First-principles data

| Compound | Case | Method | Remark | Result |
|---|---|---|---|---|
| Nb-substituted 2H-MoSe₂ (P63/mmc, 12.5% of the Mo sublattice, 2.0×10²¹ dopants/cm³) | bulk layered material, ordered neutral dopants, lattice constants fixed at pristine r2SCAN+rVV10 values, SOC neglected | TASK on r²SCAN+rVV10 geometries | the same calculation in HSE06 missed its lab check; the sampled k-points may miss some valleys | m*h,opt of the undoped host at matched carrier density with jellium compensation 1.03 m0; unscreened plasma energy of the undoped host at the same hole concentration with a jellium background 1.64 eV |
| Nb-substituted 2H-WSe₂ (P63/mmc, 12.5% of the W sublattice, 2.0×10²¹ dopants/cm³) | bulk layered material, ordered neutral dopants, lattice constants fixed at pristine r2SCAN+rVV10 values, SOC neglected | r²SCAN on r²SCAN+rVV10 geometries | the same calculation in HSE06 missed its lab check | optical effective mass of the undoped host at the same hole concentration in the rigid-band approximation 0.904 m0; unscreened Drude plasma frequency of the pure host with equivalent rigid-band hole doping 1.75 eV |
| Si (Fd-3m) with Te on 1.56% of the Si sites (7.7×10²⁰ cm⁻³) | periodic array of neutral dopants, at the undoped r2SCAN lattice, no spin-orbit coupling | r²SCAN | the same calculation in HSE06 missed its lab check | Drude effective mass of the dopant-free host with as many conduction electrons, modelled with rigid bands 0.369 m0; unscreened plasma energy of the undoped host in the rigid-band approximation at the same electron concentration 2.41 eV |
| 2H-WS2 (P63/mmc) with Nb on 3.12% of the W sites (5.7×10²⁰ cm⁻³) | bulk layered crystal, periodic array of neutral dopants, at the undoped r2SCAN+rVV10 lattice, no spin-orbit coupling | r²SCAN on r²SCAN+rVV10 geometries | the same calculation in HSE06 missed its lab check | optical effective mass of the undoped host at the same hole concentration in the rigid-band approximation 0.765 m0; unscreened Drude plasma frequency of the pure host with equivalent rigid-band hole doping 1.02 eV |
| Si (Fd-3m) with Tl on 3.12% of the Si sites (1.5×10²¹ cm⁻³) | periodic array of neutral dopants, at the undoped r2SCAN lattice, no spin-orbit coupling | LAK on r²SCAN geometries | the same calculation in HSE06 missed its lab check | optical effective mass of the undoped host at the same hole concentration in the rigid-band approximation 0.409 m0; unscreened Drude plasma frequency of the pure host with equivalent rigid-band hole doping 2.29 eV |
| B-doped Si (Fd-3m, 9.2×10²⁰ cm⁻³, 1.85 at.% substitutional B) | periodically doped with neutral impurities, r2SCAN cell parameters from before doping, excluding SOC | r²SCAN | the same calculation in HSE06 missed its lab check | optical effective mass of the undoped host at the same hole concentration in the rigid-band approximation 0.372 m0; unscreened Drude plasma frequency of the pure host with equivalent rigid-band hole doping 1.85 eV |
| 4H-SiC (P63mc) with a substitutional P concentration of 1.3×10²¹/cm³ (2.78% of Si lattice sites) | r2SCAN cell dimensions of the dopant-free crystal, periodic neutral dopants, k site 4-fold coordinated by C, local point group 3m, spin-orbit effects excluded | LAK on r²SCAN geometries | the same calculation in HSE06 missed its lab check; another form is close in energy, and other methods may prefer it | Drude effective mass of the dopant-free host with as many conduction electrons, modelled with rigid bands 0.456 m0; unscreened plasma energy of the undoped host in the rigid-band approximation at the same electron concentration 2.02 eV |
| arsenic-doped 2H-MoSe₂ (P63/mmc) at a doping level of 6.7×10²⁰ atoms/cm³ (2.08% Se-site substitution) | bulk layered material, ordered neutral dopants, lattice constants fixed at pristine r2SCAN+rVV10 values, SOC neglected | TASK on r²SCAN+rVV10 geometries | the same calculation in HSE06 missed its lab check; the sampled k-points may miss some valleys | m*h,opt of the undoped host at matched carrier density with jellium compensation 0.951 m0; unscreened plasma energy of the undoped host at the same hole concentration with a jellium background 0.988 eV |
| P-4m2 phase of Si₃Ge in which arsenic substitutes for 4.17% of the silicon atoms (1.5×10²¹ dopants per cm³) | ordered alloy, periodic array of neutral dopants, site beside 2 Si and 2 Ge, at the undoped r2SCAN lattice, site symmetry mm2, no spin-orbit coupling | HSE06 on r²SCAN geometries | this method missed its lab check; another form is close in energy, and other methods may prefer it; the sampled k-points may miss some valleys | optical effective mass of the undoped host with the same number of electrons added in a jellium background 0.438 m0; Drude plasma frequency of the pristine host with the same electron concentration and a uniform compensating background 2.18 eV |
| Si₃Ge (space group P-4m2) with substitutional P occupying 2.08% of the Si sublattice (7.5×10²⁰ atoms/cm³) | ordered alloy, periodic array of neutral dopants, site beside 4 Si, at the undoped r2SCAN lattice, site symmetry -42m, no spin-orbit coupling | TASK on r²SCAN geometries | the same calculation in HSE06 missed its lab check; another form is close in energy, and other methods may prefer it | Drude effective mass of the dopant-free host with as many conduction electrons, modelled with rigid bands 0.433 m0; unscreened plasma energy of the undoped host in the rigid-band approximation at the same electron concentration 1.55 eV |
| As-substituted 3C-SiC (F-43m) at a doping level of 1.8×10²¹ atoms/cm³ (3.7% of Si lattice positions) | periodically doped with neutral impurities, r2SCAN cell parameters from before doping, excluding SOC | r²SCAN | the same calculation in HSE06 missed its lab check | Drude effective mass of the dopant-free host with as many conduction electrons, modelled with rigid bands 0.381 m0; unscreened plasma energy of the undoped host in the rigid-band approximation at the same electron concentration 2.55 eV |
| SiGe (space group F-43m) doped with 3.7×10²⁰ cm⁻³ B occupying 1.56% of the Si sublattice | ordered alloy, neutral dopants in a periodic supercell, undoped r2SCAN lattice parameters, without SOC | r²SCAN | the same calculation in HSE06 missed its lab check | optical effective mass of the undoped host at the same hole concentration in the rigid-band approximation 0.298 m0; unscreened Drude plasma frequency of the pure host with equivalent rigid-band hole doping 1.30 eV |
| P-4m2 phase of Si₃Ge in which bismuth substitutes for 4.17% of the silicon atoms (1.5×10²¹ dopants per cm³) | ordered alloy, periodic array of neutral dopants, site beside 2 Si and 2 Ge, at the undoped r2SCAN lattice, site symmetry mm2, no spin-orbit coupling | HSE06 on r²SCAN geometries | this method missed its lab check; another form is close in energy, and other methods may prefer it | Drude effective mass of the dopant-free host with as many conduction electrons, modelled with rigid bands 0.446 m0; unscreened plasma energy of the undoped host in the rigid-band approximation at the same electron concentration 2.16 eV |
| SiGe (space group F-43m) doped with 8.7×10²⁰ cm⁻³ Ga occupying 3.7% of the Ge sublattice | ordered alloy, neutral dopants in a periodic supercell, undoped r2SCAN lattice parameters, without SOC | TASK on r²SCAN geometries | the same calculation in HSE06 missed its lab check | optical effective mass of the undoped host at the same hole concentration in the rigid-band approximation 0.301 m0; unscreened Drude plasma frequency of the pure host with equivalent rigid-band hole doping 1.99 eV |
| 4H-SiC (P63mc) with a substitutional B concentration of 1.3×10²¹/cm³ (2.78% of Si lattice sites) | neutral dopant in a periodic supercell, hexagonal site with 4 C neighbors, undoped r2SCAN lattice parameters, 3m site symmetry, without SOC | TASK on r²SCAN geometries | the same calculation in HSE06 missed its lab check; another form is close in energy, and other methods may prefer it | optical effective mass of the undoped host at the same hole concentration in the rigid-band approximation 1.01 m0; unscreened Drude plasma frequency of the pure host with equivalent rigid-band hole doping 1.35 eV |
| 2H-MoS2 (P63/mmc) with P on 6.25% of the S sites (2.3×10²¹ cm⁻³) | bulk layered crystal, periodic array of neutral dopants, at the undoped r2SCAN+rVV10 lattice, no spin-orbit coupling | TASK on r²SCAN+rVV10 geometries | the same calculation in HSE06 missed its lab check | m*h,opt of the undoped host at matched carrier density with jellium compensation 0.946 m0; unscreened plasma energy of the undoped host at the same hole concentration with a jellium background 1.83 eV |
| 4H-SiC (P63mc) with a substitutional Bi concentration of 1.0×10²¹/cm³ (2.08% of C lattice sites) | neutral dopant in a periodic supercell, hexagonal site with 4 Si neighbors, undoped r2SCAN lattice parameters, 3m site symmetry, without SOC | HSE06 on r²SCAN geometries | this method missed its lab check; another form is close in energy, and other methods may prefer it | Drude effective mass of the dopant-free host with as many conduction electrons, modelled with rigid bands 0.421 m0; unscreened plasma energy of the undoped host in the rigid-band approximation at the same electron concentration 1.82 eV |
| Si₃Ge (space group P-4m2) in which Te replaces 6.25% of the Ge atoms (7.5×10²⁰ cm⁻³) | ordered alloy, neutral dopants in a periodic supercell, undoped r2SCAN lattice parameters, without SOC | r²SCAN | the same calculation in HSE06 missed its lab check; the sampled k-points may miss some valleys | optical effective mass of the undoped host with the same number of electrons added in a jellium background 0.462 m0; Drude plasma frequency of the pristine host with the same electron concentration and a uniform compensating background 2.12 eV |
| 3C-SiC (F-43m) with As on 3.12% of the C sites (1.5×10²¹ cm⁻³) | periodic array of neutral dopants, at the undoped r2SCAN lattice, no spin-orbit coupling | r²SCAN | the same calculation in HSE06 missed its lab check | Drude effective mass of the dopant-free host with as many conduction electrons, modelled with rigid bands 0.372 m0; unscreened plasma energy of the undoped host in the rigid-band approximation at the same electron concentration 2.37 eV |
| Si₃Ge (P-4m2) doped with phosphorus to 1.5×10²¹ atoms/cm³ (occupying 12.5% of the Ge sites) | ordered alloy, neutral dopants in a periodic supercell, undoped r2SCAN lattice parameters, without SOC | r²SCAN | the same calculation in HSE06 missed its lab check | Drude effective mass of the dopant-free host with as many conduction electrons, modelled with rigid bands 0.461 m0; unscreened plasma energy of the undoped host in the rigid-band approximation at the same electron concentration 2.12 eV |
| 4H-SiC (P63mc) with a substitutional Bi concentration of 3.0×10²¹/cm³ (6.25% of Si lattice sites) | r2SCAN cell dimensions of the dopant-free crystal, periodic neutral dopants, k site 4-fold coordinated by C, local point group 3m, spin-orbit effects excluded | HSE06 on r²SCAN geometries | this method missed its lab check; another form is close in energy, and other methods may prefer it | Drude effective mass of the dopant-free host with as many conduction electrons, modelled with rigid bands 0.497 m0; unscreened plasma energy of the undoped host in the rigid-band approximation at the same electron concentration 2.90 eV |
| vanadium-doped 2H-MoSe₂ (P63/mmc) at a doping concentration of 2.0×10²¹ cm⁻³ (12.5% of Mo sites) | bulk layered material, ordered neutral dopants, lattice constants fixed at pristine r2SCAN+rVV10 values, SOC neglected | LAK on r²SCAN+rVV10 geometries | the same calculation in HSE06 missed its lab check | optical effective mass of the undoped host at the same hole concentration in the rigid-band approximation 1.05 m0; unscreened Drude plasma frequency of the pure host with equivalent rigid-band hole doping 1.63 eV |
| SiGe (F-43m) with B on 1.56% of the Ge sites (3.7×10²⁰ cm⁻³) | ordered alloy, periodic array of neutral dopants, at the undoped r2SCAN lattice, no spin-orbit coupling | TASK on r²SCAN geometries | the same calculation in HSE06 missed its lab check | optical effective mass of the undoped host at the same hole concentration in the rigid-band approximation 0.273 m0; unscreened Drude plasma frequency of the pure host with equivalent rigid-band hole doping 1.36 eV |
| niobium-doped 2H-WSe₂ (P63/mmc) at a doping level of 6.7×10²⁰ atoms/cm³ (4.17% W-site substitution) | bulk layered material, ordered neutral dopants, lattice constants fixed at pristine r2SCAN+rVV10 values, SOC neglected | LAK on r²SCAN+rVV10 geometries | the same calculation in HSE06 missed its lab check | optical effective mass of the undoped host at the same hole concentration in the rigid-band approximation 0.829 m0; unscreened Drude plasma frequency of the pure host with equivalent rigid-band hole doping 1.06 eV |